| compound | symmetry | theory | ⟨q$_{Bader}$⟩(Ag) [e] | ⟨q$_{Bader}$⟩(Pb) [e] | ⟨q$_{Bader}$⟩(Br) [e] |
|---|---|---|---|---|---|
| AgPb5Br12 | C2/m | r2SCAN+rVV10 | 0.68 | 1.18 | -0.55 |